DFT results

Within MACE-MPA-0 (machine-learned potential), trigonal PdNi6Ge4 (space group P3m1, No. 156) is found to have a volume of 13.3 Å³ per atom.

Experiment gives Ca2GeO4 (α) a density of 3.62 g/cm³. Within r2SCAN meta-GGA, Ca2GeO4 (space group P21/c) is found to have a density of 3.917 g/cm³, a mean distance to the nearest neighbour of 1.916 Å, a lattice constant a of 5.666 Å, a lattice constant b of 6.906 Å, a lattice constant c of 10.45 Å and a β of the conventional cell of 115.9 °.

Within HSE06 hybrid DFT, trigonal PdAuSb2 (space group P-3m1, No. 164) (at a pressure of 1 GPa) is found to have a calculated band gap of 0.00 eV.

monoclinic NbMoCo (space group Cm, No. 8) (atomic ordering with Cm symmetry) was studied in vdW-DF3-opt1 (remark: doubtful: it includes the strain energy of another functional's geometry), where its energy relative to the I4mm order equals 87.94 meV/atom.

orthorhombic NaGe6 (space group Cmcm, No. 63) was studied in DFT (PBEsol), where its density of states within about 0.4 eV of the Fermi level equals 0.305 states/eV per atom.

monoclinic MgBeMn2Te4 (space group Cm, No. 8) (uniaxial strain ε = +1.5% along [010]) was studied in DFT (PBEsol), where its longest distance from Mg to its first shell of neighbours equals 2.796 Å and its mean transverse strain equals -0.493 %.

orthorhombic GaAl3P2Sb2 (space group Amm2, No. 38) was studied in HSE06 hybrid DFT, where its mean electron mass equals 0.19 electron masses.

Within DFT-LDA, tetragonal Cs3FeO4 (space group I4/mmm, No. 139) is found to have a largest spin moment on one atom of 2.838 μB.